Calculated properties

When gaseous V(SMe)4 (name: tetrakis(methanethiolato)vanadium) is calculated with binary-encounter-Bethe (BEB) theory on G0W0 levels//ωB97X-D3(BJ) (remark: not checked against measurements), the Maxwellian electron-impact ionization rate coefficient at Te = 2 eV is 1.6e-15 m³/s, the Maxwellian electron-impact ionization rate coefficient at Te = 3 eV is 1.1e-14 m³/s, the Maxwellian electron-impact ionization rate coefficient at Te = 5 eV is 5.9e-14 m³/s and the Maxwellian electron-impact ionization rate coefficient at Te = 10 eV is 2.7e-13 m³/s.

When gaseous MoOCl(NEt2) (name: chloro(diethylamido)oxomolybdenum) is calculated with binary-encounter-Bethe (BEB) theory on G0W0 levels//ωB97X-D3(BJ) (remark: not checked against measurements; a ground state's spin is unsure), the Maxwellian electron-impact ionization rate coefficient at Te = 2 eV is 7.1e-16 m³/s, the Maxwellian electron-impact ionization rate coefficient at Te = 3 eV is 5.3e-15 m³/s, the Maxwellian electron-impact ionization rate coefficient at Te = 5 eV is 3.3e-14 m³/s and the Maxwellian electron-impact ionization rate coefficient at Te = 10 eV is 1.7e-13 m³/s.